DFT results

Compound & Symmetry & Case & Theory & Result \\
\hline
bixbyite In2O3 & Ia-3 & Ga on In's site next to a vacancy of O & HSE06 hybrid DFT & binding energy (positive if they attract) (Ga_In(0) + v_O(+2) → Ga_In–v_O(+2)) 0.50 eV \\
Ti₃Ga₀.₂₅Ge₀.₇₅C₂ & P6₃/mmc, hexagonal & random alloy & r2SCAN meta-GGA & volume 12.3 Å³/atom \\